F-decorated Σ9 (221)[1-10] symmetric tilt grain boundary in bcc Mo, 1.12 solutes per nm² of boundary by r2SCAN (remark: this method missed its lab check) => segregation energy from its most stable site in bulk Mo (negative if bound) (most stable site) -2.94 eV
Rh (rhodium metal) (space group Fm-3m), freestanding (100) thin film (t = 1.14 nm), 6 layers of atoms, upper face decorated with ordered nitrogen adatoms at an areal density of 6.9 nm⁻² by RPBE on rescaled r²SCAN geometries (remark: this method missed its lab check on elements' work functions) => work function (mean of the top and bottom faces) 5.05 eV
amorphous ternary oxide containing gallium and zinc in a mole ratio of 5 to 1, Ga atom (bonded to 5 O; to 4 O without the defect; 2.76 Å from the defect) at interstitial H (charge +1; as a hydroxyl; nearest metals Ga at 2.5 Å, Zn at 2.6 Å, Ga at 2.8 Å, Ga at 3.4 Å and Zn at 3.5 Å) by r2SCAN (remark: not checked against measurements; a learned potential made the glass; includes a lasting rearrangement of the glass; without the cell's charged background, about 0.2 eV higher per unit of positive charge; with the core hole its sign may differ) => initial-state Ga 1s binding-energy shift (relative to its element's mean in the defect-free film) 0.12 eV, initial-state Ga 1s binding-energy shift (relative to the same atom without the defect) 0.14 eV
zinc-blende GeSi (space group F-43m), H on Ge's site by DD-RSH-CAM => emission width at 300 K (electron capture at charge 0) 0.29 eV
the gas-phase addition WO2Cl2 + NH3 → WO(NH2)(OH)Cl2 by transition-state theory with Eckart tunneling on ωB97M-V//ωB97X-D3(BJ) (remark: not checked against measurements; may be far slower at low pressure) => log10 of the reaction probability per collision (100 °C, high-pressure limit) -14.0, log10 of the reaction probability per collision (200 °C, high-pressure limit) -12.1, log10 of the reaction probability per collision (300 °C, high-pressure limit) -10.8, log10 of the reaction probability per collision (400 °C, high-pressure limit) -9.8
the reaction MoNI* → MoN* + I* on Mo/N-terminated β-Mo2N(001) by rev-vdW-DF2 => Mo-I distance in the transition state (breaking bond) 3.54 Å, magnitude of the transition state's imaginary frequency (rigid slab) 27 cm-1, net Bader charge on the adsorbate in the transition state -0.82 e, zero-point correction to the forward barrier -0.01 eV
OH-terminated amorphous HfO2 (6.7 OH nm⁻²), reaction O-H* + HfI4 → O-HfI3* + HI at a full inhibitor layer of trimethoxy(propyl)silane (bound by Si(nPr)(OMe)3 + H* → SiC5H13O2* + CH4O; 2.5 per nm²), 1.19 nm² surface unit cell, gas-phase pressure of 10 Pa by transition-state theory on rev-vdW-DF2//r²SCAN+rVV10 (remark: not checked against measurements; an unconfirmed saddle; one patch of a glass that a learned potential made; with estimated vibrations) => Arrhenius activation energy of the reaction from the adsorbed state (250 °C) 1.05 eV, log10 of the rate constant of the reaction from the adsorbed state in s⁻¹ (250 °C) 2.1, log10 of the reverse rate constant in s⁻¹ (250 °C) 1.5, log10 of the reaction probability per collision (250 °C) -12.1
antipolar orthorhombic (Pbca) ZrO2 with Sn on 6.25% of the cation sites and uncompensated vacancies on 1.56% of the O sites, stress-free, one quasi-random Zr30Sn2O63 cell by PBEsol (remark: not checked against measurements) => shortest edge of the pseudocubic cell 5.014 Å, middle edge of the pseudocubic cell 5.085 Å, longest edge of the pseudocubic cell 5.254 Å